Calculated properties

Crystal & System & Functional & Remark & Result \\
\hline
SiH3(ads) on a-SiO2, OH site density 4.1 /nm² & adsorbed without dissociation, 0.69/nm² & r2SCAN+rVV10 & one small patch, and a learned potential made the glass; the surface is metastable, as it has a lower form & net Bader charge of the adsorbate 0.08 e; shift in the local vacuum level above the surface upon adsorption -0.01 eV; absolute Hirshfeld spin moment of the adsorbate 0.82 μB \\
CH3-precovered Ru(0001) (6.9 CH3 per nm²) with adsorbed CH4 & simulation cell of 1.02 nm² in the surface plane & rev-vdW-DF2 & - & net Bader charge of the adsorbate -0.02 e; ΔWF on adsorption 0.12 eV; maximum harmonic vibrational wavenumber of the adsorbate 3050 cm⁻¹ \\
BHOC(CH3)(CHC(CH3)(O)) adsorbed on the Mo (321) facet & - & rev-vdW-DF2 & - & net Bader charge of the adsorbate -1.64 e; change in work function due to adsorption of one adsorbate per 1.11 nm² -0.32 eV; maximum harmonic vibrational wavenumber of the adsorbate 3082 cm⁻¹ \\
atomic O adsorbed on Si-terminated CoSi2(111) precovered with 16.1 Si per nm² & simulation cell of 1.12 nm² in the surface plane & rev-vdW-DF2 & - & net Bader charge of the adsorbate -1.63 e; ΔWF on adsorption -0.03 eV; maximum harmonic vibrational wavenumber of the adsorbate 732 cm⁻¹ \\
SiI2N(CH3)2* on Si-terminated TiSi2(021) (C49 phase, cell with a < c < b) & - & rev-vdW-DF2 & some starts fell apart, so it may be short-lived & net Bader charge of the adsorbate -0.71 e; change in work function due to adsorption of one adsorbate per 1.36 nm² -0.70 eV; maximum harmonic vibrational wavenumber of the adsorbate 3040 cm⁻¹ \\
Rh(CH3NC(CH3)NCH2) bound to the mixed Al–Rh termination of RhAl(110) & - & rev-vdW-DF2 & - & net Bader charge of the adsorbate -1.49 e; change in work function due to adsorption of one adsorbate per 1.01 nm² -1.30 eV; maximum harmonic vibrational wavenumber of the adsorbate 3060 cm⁻¹ \\
AsH3 on the chlorinated monoclinic HfO2 (-111) surface (Cl: 2.3 terminal, 6.9 bridging per nm²) & adsorbed without dissociation, 0.76/nm² & r2SCAN+rVV10 & - & net Bader charge of the adsorbate 0.02 e; shift in the local vacuum level above the surface upon adsorption -0.09 eV \\
GaEt3 adsorbed on bare monoclinic ZrO2(-111) & adsorbed without dissociation, 0.75/nm² & r2SCAN+rVV10 & - & net Bader charge of the adsorbate -0.04 e; shift in the local vacuum level above the surface upon adsorption 0.01 eV \\